When Al on Sn's site in rutile SnO2 (P42/mnm) (charge 0, spin 1/2, about C2v symmetry, nucleus: Sn with 6 O at 2.03 to 2.21 Å, 2.21 Å from the atom with the most spin, mean of 2 alike) is calculated with PBEsol on HSE06 geometries (remark: the isotropic part lacks core polarization), the isotropic ¹¹⁹Sn hyperfine coupling a is 138 MHz and the axial ¹¹⁹Sn hyperfine coupling b (A∥ = a + 2b) is 4.25 MHz.